First-principles data

Formula & Space group & Case & Theory & Remark & Result \\
\hline
zinc atom replacing aluminum at the Σ3 [1-10](112) symmetric tilt grain boundary in IrAl of CsCl type & - & one solute atom per 0.88 nm² & DFT-r2SCAN & not checked against measurements & change in Griffith work of interfacial separation per solute atom (Rice-Wang, negative if embrittling), solute at the energetically preferred site on either fracture surface 0.25 eV; ΔW$_{sep}$ (solute at its lowest-energy fracture-surface site) 0.05 J m-2; free surface segregation energy E$_{seg}$ (bulk IrAl substitutional reference, solute in its lowest-energy site on either fracture surface, exothermic negative) 0.21 eV \\
β-Ga$_{2}$O$_{3}$ & C2/m & substitutional tin on the gallium site paired with substitutional indium on the gallium site, charge +1, on the Ga site with 6 O at 1.94 to 2.07 Å & DFT-r2SCAN & - & average net Bader charge of 2 oxygen atoms at a distance of 1.4 Å from the defect centre -1.31 e; average net Bader charge of 2 oxygen atoms at a distance of 2.5 Å from the defect centre -1.29 e; average net Bader charge of 2 oxygen atoms at a distance of 2.6 Å from the defect centre -1.31 e; Ga Bader charge (one atom, 2.7 Å from the defect center) 2.00 e; Ga Bader charge (one atom, 2.8 Å from the defect center) 2.00 e; average net Bader charge of 3 oxygen atoms at a distance of 3.3 Å from the defect centre -1.30 e \\
4H-SiC & P63mc & Be on Si's site next to interstitial O, in its lowest form at each charge & DFT-HSE06 & not checked against measurements & relaxation volume ΔV$_{rel}$ of the -2 charge state, Fermi energy at the valence band edge 7.7 Å3; relaxation volume in charge state -2 with the Fermi level at the conduction band minimum 7.0 Å3; change in formation energy per unit tensile biaxial strain in the (001) plane for charge state -2 with the Fermi level at the valence band maximum -13 meV/%; strain derivative of the defect formation energy for uniaxial stress along [100] (tensile strain positive), charge state -2, E$_{F}$ at the VBM, minimum over defect orientations -21 meV/%; max. dE_f/dε over orientations (uniaxial stress ∥ [100], tensile ε > 0, q = -2, E$_{F}$ = E$_{VBM}$) 28 meV/% \\
a single Pd adatom at an A step (with a square microfacet) of Zn(0001) & - & - & RPBE & the same calculation in r2SCAN+rVV10 missed its lab check on metal adatoms; the adatom is metastable, as it's lower once it enters or rearranges the surface & energy change on adsorbing a free atom at the step's foot (negative if bound) -3.465 eV \\
Al$_{7}$GaN$_{8}$ & Cm & substitutional cerium on the gallium site, an ordered alloy & r²SCAN with HSE06 band edges & not checked against measurements & most positive thermodynamically stable charge state 1 e; lowest stable net charge 0.00 e \\
(-111) facet of monoclinic HfO$_{2}$ hydroxylated to 2.3 terminal and 2.3 bridging OH sites per nm² & - & band of the antisymmetric C-H stretch of CH3 bonded to Al and Hf (one mode per cell) at the reacting site after the step O-H* + AlMe3 → O-AlMe2* + CH4, 1.3 nm² cell & rev-vdW-DF2 & not checked against measurements; the product may have lower forms & infrared intensity I$_{⊥}$ (per cell, field perpendicular to the surface plane) 0.1 km/mol \\
hydroxylated (0001) slab of hexagonal La$_{2}$O$_{3}$ (OH coverage: 10.0 nm⁻²) & - & C atom (in C6H16N2Zr; bonded to 2 H, N and C; one of 2 alike) of the adsorbed product of the step O-H* + O-Zr(NEtMe)3* → (O)2Zr(NEtMe)2* + HNEtMe (earlier: Zr(NEtMe)4 binds at O-H and loses NEtMe as HNEtMe), coverage 0.83 per nm² & r²SCAN ΔSCF on r²SCAN+rVV10 geometries & not checked against measurements; one of several forms of this termination; the surface is metastable, as it has a lower form; the product may have lower forms & initial-state part of the C 1s shift (relative to C bonded to 2 H, N and C in gaseous Zr(NEtMe)4) -0.79 eV \\
initially bare Mo(110), then modified (added F: 7.2 per nm²) & - & recoil ejection of F from the surface, kick along the outward normal to the F atom, which has 3 F-Mo bonds to the surface and is outermost, 0.84 nm² cell at 0 K & PBEsol on r²SCAN geometries & the same calculation in r2SCAN missed its lab check on differences between elements' cohesive energies & energy required to fully detach neutral F without re-optimisation of any atomic positions 5.67 eV \\